Sc5In2AlN8 (C222), neutral Al-on-In antisite, 48-atom cell by r²SCAN -> average outward movement of the atoms coordinating the defect site -0.128 angstrom, greatest distance moved by any host atom 0.153 angstrom
rhombohedral Ga₅Al₂P₇ (R3m, no. 160), neutral phosphorus antisite on the gallium site (site 4 of 5), simulation box of 42 atoms by r²SCAN -> average outward movement of the atoms coordinating the defect site 0.014 angstrom, greatest distance moved by any host atom 0.364 angstrom
TaNb12Sb3 (Pmmm), neutral Sb-on-Nb antisite (site 2 of 5), 32-atom cell by r²SCAN -> average outward movement of the atoms coordinating the defect site 0.043 angstrom, greatest distance moved by any host atom 0.161 angstrom
monoclinic HfTiGe₂O₈ (P2, no. 3), neutral vacancy on the germanium sublattice (site 2 of 2), simulation box of 24 atoms by r²SCAN -> average outward movement of the atoms coordinating the defect site 0.144 angstrom, greatest distance moved by any host atom 0.309 angstrom
tetragonal Mg₂PdAu₄Zn (P4/mmm, no. 123), neutral palladium antisite on the gold site, simulation box of 32 atoms by r²SCAN -> average outward movement of the atoms coordinating the defect site -0.028 angstrom, greatest distance moved by any host atom 0.070 angstrom
monoclinic KCr₃S₅ (C2/m, no. 12), neutral vacancy on the chromium sublattice (site 4 of 4), simulation box of 36 atoms by r²SCAN (remark: not the ground state) -> average outward movement of the atoms coordinating the defect site 0.112 angstrom, greatest distance moved by any host atom 0.274 angstrom
monoclinic Mg₂Pd₅Au₅ (C2/m, no. 12), neutral vacancy on the palladium sublattice (next to 8 Au, 2 Mg and 2 Pd), simulation box of 36 atoms by r²SCAN -> average outward movement of the atoms coordinating the defect site -0.030 angstrom, greatest distance moved by any host atom 0.054 angstrom
In2Ga2P3As (P1), neutral Ga vacancy (site 4 of 4), 32-atom cell by r²SCAN -> average outward movement of the atoms coordinating the defect site -0.043 angstrom, greatest distance moved by any host atom 0.135 angstrom
Co2PtNi (I4/mmm), neutral Pt vacancy, 36-atom cell by r²SCAN -> average outward movement of the atoms coordinating the defect site -0.067 angstrom, greatest distance moved by any host atom 0.079 angstrom
orthorhombic IrRh₂CoO₈ (Cmmm, no. 65), neutral vacancy on the oxygen sublattice (next to 1 Co and 2 Rh), simulation box of 24 atoms by PBEsol -> average outward movement of the atoms coordinating the defect site -0.015 angstrom, greatest distance moved by any host atom 0.065 angstrom
Ti4Pt4GeSi3 (R3m), neutral Ti vacancy (site 4 of 4), 36-atom cell by r²SCAN -> average outward movement of the atoms coordinating the defect site -0.062 angstrom, greatest distance moved by any host atom 0.089 angstrom
monoclinic KAsS₃ (P2₁, no. 4), neutral sulfur antisite on the arsenic site, simulation box of 30 atoms by r²SCAN -> average outward movement of the atoms coordinating the defect site 0.072 angstrom, greatest distance moved by any host atom 0.415 angstrom
monoclinic Zn₂STe (Cm, no. 8), neutral sulfur antisite on the zinc site (site 2 of 6), simulation box of 36 atoms by HSE06 -> average outward movement of the atoms coordinating the defect site 0.201 angstrom, greatest distance moved by any host atom 0.424 angstrom
orthorhombic InGa₃As₂Sb₂ (Pmm2, no. 25), neutral vacancy on the gallium sublattice (site 1 of 2), simulation box of 32 atoms by r²SCAN -> average outward movement of the atoms coordinating the defect site -0.251 angstrom, greatest distance moved by any host atom 0.522 angstrom
cubic CsRbHgTe (F4̄3m, no. 216), neutral cesium antisite on the rubidium site, simulation box of 32 atoms by HSE06 -> average outward movement of the atoms coordinating the defect site 0.062 angstrom, greatest distance moved by any host atom 0.070 angstrom
LiYB4H16 (P-42m), neutral H vacancy (site 1 of 3), 44-atom cell by r²SCAN+D3(BJ) -> average outward movement of the atoms coordinating the defect site 0.014 angstrom, greatest distance moved by any host atom 1.572 angstrom
Cs3Rb2CuSb2 (R-3m), neutral Sb vacancy, 32-atom cell by r²SCAN -> average outward movement of the atoms coordinating the defect site 0.120 angstrom, greatest distance moved by any host atom 0.295 angstrom
orthorhombic TaNbWAl₉ (Fmm2, no. 42), neutral tungsten antisite on the aluminum site (next to 8 Al, 2 Nb and 2 Ta), simulation box of 36 atoms by r²SCAN -> average outward movement of the atoms coordinating the defect site -0.028 angstrom, greatest distance moved by any host atom 0.103 angstrom
tetragonal Ru₂Co₂PtAl₅ (P4mm, no. 99), neutral vacancy on the aluminum sublattice (site 2 of 5), simulation box of 40 atoms by r²SCAN -> average outward movement of the atoms coordinating the defect site -0.028 angstrom, greatest distance moved by any host atom 0.130 angstrom
tetragonal Zr₄Ru₅Ga (P4/mmm, no. 123), neutral vacancy on the gallium sublattice, simulation box of 40 atoms by r²SCAN -> average outward movement of the atoms coordinating the defect site -0.010 angstrom, greatest distance moved by any host atom 0.107 angstrom
monoclinic Pb₅SnS₃Se₃ (Pm, no. 6), neutral tin antisite on the selenium site (site 3 of 3), simulation box of 24 atoms by r²SCAN -> average outward movement of the atoms coordinating the defect site -0.007 angstrom, greatest distance moved by any host atom 0.655 angstrom
hexagonal Ca₂NI (P6₃/mmc, no. 194), neutral vacancy on the calcium sublattice, simulation box of 32 atoms by r²SCAN -> average outward movement of the atoms coordinating the defect site 0.211 angstrom, greatest distance moved by any host atom 0.212 angstrom
trigonal W₄STe₇ (P3m1, no. 156), neutral vacancy on the tellurium sublattice (site 3 of 7), simulation box of 36 atoms by r²SCAN+rVV10 -> average outward movement of the atoms coordinating the defect site -0.224 angstrom, greatest distance moved by any host atom 0.257 angstrom
tetragonal Hf₅CN₄ (I4/mmm, no. 139), neutral vacancy on the hafnium sublattice (next to 4 C and 2 N), simulation box of 50 atoms by r²SCAN -> average outward movement of the atoms coordinating the defect site 0.077 angstrom, greatest distance moved by any host atom 0.121 angstrom